First-principles data

According to DFT-HSE06, an adatom of Au on free-standing monolayer 1T-HfS2 (remark: such sites, shapes and spins missed their lab check) has a net magnetic moment from spin at q = +1 of 0.0 Bohr magnetons, a dNN(Au–S), q = +1 of 2.27 Å, a Δz of Au above the outermost atomic plane (q = +1) of 0.76 Å, a QB(Au) at q = +1 of 0.10 e, a net magnetic moment from spin at q = -1 of 0.0 Bohr magnetons and a dNN(Au–Hf), q = -1 of 2.69 Å.

According to DFT-HSE06, an O vacancy with added NH near the interface of amorphous HfO2 on amorphous In3GaZn2O8 (0.5 Å into the amorphous In3GaZn2O8 from interface 1) (remark: one site in one model) has a net spin moment, q = 0 of 0.00 Bohr magnetons.

At the DFT-HSE06 level, a Si dangling bond (backed by two O and one Si) with added F near the interface of SiO2 on Si(110) (1.4 Å deep in a-SiO2, measured from interface 1) (remark: one site in one model) shows a net spin moment, q = 0 of 0.00 Bohr magnetons, a closest-neighbor bond length of the F atom, to Si, charge state 0 of 1.588 Å and a net atomic charge on the F atom from IAO population analysis, charge state 0 of -0.54 e.

According to DFT-HSE06, near-interfacial H_i defect in an a-SiO2/a-InGaZnO4 stack (on the a-SiO2 side, 5.7 Å from interface 1, bonds: 1 O at charge +1, 1 Si at charge -1) (remark: one site in one model; its depth differs with its charge) has a net spin moment, q = -1 of 0.00 Bohr magnetons, a closest-neighbor bond length of the H atom, to Si, charge state -1 of 1.466 Å and a net atomic charge on the H atom from IAO population analysis, charge state -1 of -0.17 e.